Simulation summary

r²SCAN+rVV10 gives ordered ZnBe2Se0.5S2.5 in Cm, no. 8 a density of 3.45 g/cm^3, an energy above the convex hull of competing phases of 32 meV per atom and an atomisation energy per atom of 4.18 eV per atom.